Calculated properties

r2SCAN meta-GGA gives AlVCo2 (space group Fm-3m) a unscreened plasma energy of free electrons of 2.75 eV, a lowest plasmon of 17.47 eV, a sunlight absorbed by an opaque piece of 45 %, a daylight through a 10 nm film of 6 % and a mean interband ε2 from 800 to 2500 nm of 17.
r2SCAN meta-GGA predicts that rock-salt YS (space group Fm-3m) has a unscreened plasma energy of free electrons of 6.89 eV, a lowest plasmon of 3.06 eV, a width of clear window above plasmon of 0.00 eV, a plasmonic quality −ε1/ε2 at 633 nm of 4.7, a sunlight absorbed by an opaque piece of 20 % and a daylight through a 10 nm film of 78 %.
r2SCAN meta-GGA gives In4MgCa2Ba (space group R-3m) a unscreened plasma energy of free electrons of 2.42 eV, a least unscreened plasma energy over polarisations of 1.90 eV, a lowest plasmon of 10.28 eV, a plasmonic quality −ε1/ε2 at 633 nm of 0.67, a sunlight absorbed by an opaque piece of 35 % and a daylight through a 10 nm film of 28 %.
r2SCAN meta-GGA predicts that Pd2AsTe (space group P-6m2) has a unscreened plasma energy of free electrons of 5.82 eV, a least unscreened plasma energy over polarisations of 5.63 eV, a lowest plasmon of 17.79 eV, a plasmonic quality −ε1/ε2 at 633 nm of 0.96, a sunlight absorbed by an opaque piece of 27 % and a daylight through a 10 nm film of 29 %.
r2SCAN meta-GGA gives Sc5Ni4Pt (space group P4/mmm) a unscreened plasma energy of free electrons of 6.24 eV, a least unscreened plasma energy over polarisations of 5.80 eV, a lowest plasmon of 13.00 eV, a plasmonic quality −ε1/ε2 at 633 nm of 0.28, a sunlight absorbed by an opaque piece of 39 % and a daylight through a 10 nm film of 50 %.
r2SCAN+U gives Cr3CsF9 (space group P6/mmm) a unscreened plasma energy of free electrons of 1.90 eV, a least unscreened plasma energy over polarisations of 0.33 eV, a lowest plasmon of 2.24 eV, a width of clear window above plasmon of 5.37 eV, a sunlight absorbed by an opaque piece of 75 % and a daylight through a 10 nm film of 99 %.
r2SCAN meta-GGA predicts that MnV2 (space group Cmcm) has a unscreened plasma energy of free electrons of 4.86 eV, a least unscreened plasma energy over polarisations of 3.71 eV, a lowest plasmon of 10.46 eV, a sunlight absorbed by an opaque piece of 39 %, a daylight through a 10 nm film of 15 % and a width of hyperbolic range of 0.00 eV.
r2SCAN+rVV10 predicts that ScCa4Se5 (space group I4/mmm) has a unscreened plasma energy of free electrons of 2.18 eV, a least unscreened plasma energy over polarisations of 0.76 eV, a lowest plasmon of 1.07 eV, an interband onset of 1.13 eV, a width of clear window above plasmon of 0.07 eV and a sunlight absorbed by an opaque piece of 78 %.
r2SCAN meta-GGA gives ZrNbNiSi2 (space group C2/m) a unscreened plasma energy of free electrons of 3.13 eV, a least unscreened plasma energy over polarisations of 3.04 eV, a lowest plasmon of 19.15 eV, a sunlight absorbed by an opaque piece of 47 %, a daylight through a 10 nm film of 25 % and a width of hyperbolic range of 0.00 eV.
r2SCAN meta-GGA predicts that Au2AgY (space group Pmmn) has a unscreened plasma energy of free electrons of 5.13 eV, a least unscreened plasma energy over polarisations of 4.62 eV, a lowest plasmon of 11.25 eV, a plasmonic quality −ε1/ε2 at 633 nm of 0.99, a sunlight absorbed by an opaque piece of 32 % and a daylight through a 10 nm film of 37 %.
r2SCAN meta-GGA predicts that CuPdZrMg (space group F-43m) has a unscreened plasma energy of free electrons of 4.95 eV, a lowest plasmon of 12.93 eV, a plasmonic quality −ε1/ε2 at 633 nm of 0.04, a sunlight absorbed by an opaque piece of 41 %, a daylight through a 10 nm film of 37 % and a mean interband ε2 from 800 to 2500 nm of 27.
r2SCAN meta-GGA gives Sn3Au4Sr2Ge (space group P-4m2) a unscreened plasma energy of free electrons of 4.76 eV, a least unscreened plasma energy over polarisations of 3.67 eV, a lowest plasmon of 11.83 eV, a plasmonic quality −ε1/ε2 at 633 nm of 0.46, a sunlight absorbed by an opaque piece of 36 % and a daylight through a 10 nm film of 34 %.
r2SCAN meta-GGA predicts that Na2Ca2Ta3O10 (space group I4/mmm) has a unscreened plasma energy of free electrons of 2.56 eV, a least unscreened plasma energy over polarisations of 0.02 eV, a lowest plasmon of 1.65 eV, a width of clear window above plasmon of 3.38 eV, a sunlight absorbed by an opaque piece of 72 % and a daylight through a 10 nm film of 96 %.
r2SCAN meta-GGA predicts that Zn5CuRh4 (space group P4/mmm) has a unscreened plasma energy of free electrons of 5.91 eV, a least unscreened plasma energy over polarisations of 5.04 eV, a lowest plasmon of 18.09 eV, a plasmonic quality −ε1/ε2 at 633 nm of 0.20, a sunlight absorbed by an opaque piece of 36 % and a daylight through a 10 nm film of 26 %.
r2SCAN meta-GGA predicts that Ga2Zn3Ag7 (space group Fmmm) has a unscreened plasma energy of free electrons of 7.32 eV, a least unscreened plasma energy over polarisations of 7.08 eV, a lowest plasmon of 9.50 eV, a plasmonic quality −ε1/ε2 at 633 nm of 1.3, a sunlight absorbed by an opaque piece of 17 % and a daylight through a 10 nm film of 23 %.
r2SCAN meta-GGA gives Pd2Se3 (space group C2/m) a unscreened plasma energy of free electrons of 2.78 eV, a least unscreened plasma energy over polarisations of 2.47 eV, a lowest plasmon of 19.80 eV, a plasmonic quality −ε1/ε2 at 633 nm of 0.22, a sunlight absorbed by an opaque piece of 41 % and a daylight through a 10 nm film of 23 %.
r2SCAN meta-GGA predicts that Ni2EuGe2 (space group I4/mmm) has a unscreened plasma energy of free electrons of 4.02 eV, a least unscreened plasma energy over polarisations of 3.55 eV, a plasmonic quality −ε1/ε2 at 633 nm of 0.16, a sunlight absorbed by an opaque piece of 43 %, a daylight through a 10 nm film of 45 % and a mean interband ε2 from 800 to 2500 nm of 30.
r2SCAN meta-GGA predicts that GaFeMo2N (space group P4/mmm) has a unscreened plasma energy of free electrons of 4.56 eV, a least unscreened plasma energy over polarisations of 3.26 eV, a lowest plasmon of 14.68 eV, a sunlight absorbed by an opaque piece of 40 %, a daylight through a 10 nm film of 17 % and a width of hyperbolic range of 0.00 eV.
r2SCAN meta-GGA predicts that Ga3RhTi4 (space group P4/mmm) has a unscreened plasma energy of free electrons of 3.61 eV, a least unscreened plasma energy over polarisations of 3.35 eV, a lowest plasmon of 15.13 eV, a plasmonic quality −ε1/ε2 at 633 nm of 0.13, a sunlight absorbed by an opaque piece of 41 % and a daylight through a 10 nm film of 23 %.
r2SCAN meta-GGA predicts that BiGa2Au2 (space group I4/mmm) has a unscreened plasma energy of free electrons of 7.27 eV, a least unscreened plasma energy over polarisations of 6.11 eV, a lowest plasmon of 11.76 eV, a plasmonic quality −ε1/ε2 at 633 nm of 0.76, a sunlight absorbed by an opaque piece of 24 % and a daylight through a 10 nm film of 16 %.
r2SCAN meta-GGA predicts that In2CaGe (space group P4/mmm) has a unscreened plasma energy of free electrons of 7.90 eV, a least unscreened plasma energy over polarisations of 7.56 eV, a lowest plasmon of 12.09 eV, a plasmonic quality −ε1/ε2 at 633 nm of 1.2, a sunlight absorbed by an opaque piece of 21 % and a daylight through a 10 nm film of 22 %.
r2SCAN meta-GGA gives Ir5WMg2B2 (space group P4/mbm) a unscreened plasma energy of free electrons of 3.59 eV, a least unscreened plasma energy over polarisations of 2.85 eV, a lowest plasmon of 17.59 eV, a sunlight absorbed by an opaque piece of 48 %, a daylight through a 10 nm film of 25 % and a width of hyperbolic range of 0.00 eV.
r2SCAN meta-GGA gives Sr2Pd3AlSi4 (space group P-4m2) a unscreened plasma energy of free electrons of 4.86 eV, a least unscreened plasma energy over polarisations of 3.22 eV, a lowest plasmon of 14.85 eV, a plasmonic quality −ε1/ε2 at 633 nm of 0.60, a sunlight absorbed by an opaque piece of 39 % and a daylight through a 10 nm film of 44 %.
r2SCAN meta-GGA predicts that Ag4Se2S (space group C2/m) has a unscreened plasma energy of free electrons of 1.54 eV, a least unscreened plasma energy over polarisations of 0.89 eV, a lowest plasmon of 12.36 eV, a sunlight absorbed by an opaque piece of 68 %, a daylight through a 10 nm film of 44 % and a width of hyperbolic range of 0.00 eV.